formula & space group & functional & remark & formation energy from the elements [eV per atom] & experimental value \\
\hline
WGeSi & No. 65 & r2SCAN & doubtful: it includes the strain energy of another functional's geometry & -0.07 & - \\
Mg₅Zn₃S₆SeTe & No. 8 & PBE & doubtful: it includes the strain energy of another functional's geometry & -1.09 & - \\
In₂Al₈P₅Sb₄As & No. 8 & r2SCAN & - & -0.43 & - \\
α-dibismuth triselenide & - & LDA & doubtful: it includes the strain energy of another functional's geometry & -0.35 & formation enthalpy = -33.9 kcal/mol (298 K, vapour pressure) \\